Simulation summary

When a surface Zn atom (bonded to 3 O, and to O of the adsorbate; 1.2 Å below the adsorbate-free surface's top heavy atom) beside reacted iPrOH (split into C3H7O (on Zn) and H (on O)) on hydroxylated (0001) surface of wurtzite ZnO with 5.6 bridging OH groups per nm² (adsorbed at a surface density of 0.92 × 10¹⁴ per cm²) is calculated with r2SCAN ΔSCF on r2SCAN+rVV10 geometries (remark: the slab has an unscreened polarization field; other products may be lower), the Zn 2p3/2 core-level shift from the substrate line (final-state part only) is 0.18 eV.